Simulation summary

Au_Al in wurtzite AlN in P6_3mc (charge 0, spin 1, about C1 symmetry, nucleus: Al with 4 N at 1.87 to 1.89 Å, 3.22 Å from the atom with the most spin) was studied in PBEsol on HSE06 geometries (remark: the isotropic part lacks core polarization), where its a_iso(²⁷Al) equals -4.96 MHz and its b(²⁷Al) = (A∥ − A_iso)/2 equals 0.36 MHz.
Na_Si in zircon-type ZrSiO4 was studied in r²SCAN, where its N_unpaired (q = -3) equals 0.0.
Si on La's site next to Sr on La's site in hexagonal La2O3 in P-3m1 (charge -2, C1 symmetry) was studied in r²SCAN (remark: the structure may be metastable in r2SCAN), where its mean Si–O distance (defect Si to 2 O neighbours) equals 1.715 Å and its net spin magnetic moment equals 0 μ_B.
Within LAK ΔSCF on r2SCAN geometries, a Zn atom (neighbours O at 1.94, 1.98 and 1.99 Å; H at 1.67 Å; nearest metal Zn at 2.98 Å; 1.67 Å from the defect) at an O vacancy holding one H (charge -1; as H on metal; the missing O was bonded to 3 In and 1 Zn; nearest metals In at 2.2 Å, In at 2.2 Å, Zn at 2.3 Å, In at 2.3 Å and In at 3.1 Å) in amorphous indium-zinc oxide (1:2 In:Zn) (remark: not checked against measurements; a learned potential made the glass; it may ionize in a larger cell; metals trap two of the electrons, and in HSE06 such forms are almost never as stable as charge +1; without the cell's charged background, about 0.2 eV higher per unit of positive charge) is found to have a zinc 2p core-level binding energy minus its mean value in the film without defects of -0.07 eV.
Within PBEsol ΔSCF on r2SCAN+rVV10 geometries, a surface Ni atom (bonded to 6 Si, and to W of the adsorbate; 1.3 Å below the adsorbate-free surface's top heavy atom) beside intact adsorbed WCl5 on bare NiSi(010), in the setting Pnma, whose b is the shortest axis (coverage 0.89 per nm²) (remark: its lab check passed, but had no case like this; the thin slab distorts; the surface is metastable, as it has a lower form; at best metastable, as a reacted form is lower) is found to have a Ni 2p3/2 chemical shift referenced to the substrate's own Ni 2p3/2 line of -0.40 eV.
The Ca_Al-Zr_Al complex in sapphire (Al2O3) (charge +1, spin 1/2, about C1 symmetry, nucleus: O with 3 Al at 1.86 to 1.93 Å, 1 O at 2.12 Å and 1 Ca at 2.13 Å, 2.12 Å from the atom with the most spin) was studied in HSE06, where its principal component of A(¹⁷O) with the smallest absolute value equals 0.91 MHz, its ¹⁷O HFC principal value Aii (second largest in magnitude) equals 1.40 MHz, its ¹⁷O A-tensor eigenvalue of largest magnitude equals -214 MHz and its core-polarisation term of the isotropic ¹⁷O HFCC equals 59.8 MHz.
Ti(CH2)(CH3) on the Si/Ti-terminated C54 TiSi2(131) surface (a < b < c setting) was studied in rev-vdW-DF2, where its Bader charge on the adsorbate (net) equals -0.02 e, its adsorption-induced work function shift Δφ for a surface area of 1.11 nm² per adsorbate equals -0.25 eV and its harmonic ν_max of the adsorbate equals 2974 1/cm.
Within r²SCAN, an O atom (bonded to 3 In; 3.46 Å from the defect) at two interstitial H from a split H2 (charge 0; as one H on metal and a hydroxyl; the metals nearest to either H are In at 1.7 Å, In at 2.7 Å, In at 2.8 Å, In at 2.9 Å and In at 3.2 Å) in In2O3 in the amorphous state (remark: not checked against measurements; a learned potential made the glass; includes a lasting rearrangement of the glass; with the core hole its sign may differ) is found to have an initial-state oxygen 1s core-electron binding energy minus its mean value in the film without defects of 0.12 eV and an initial-state contribution to the O 1s binding energy shift, referenced to the same atom with no defect present of -0.13 eV.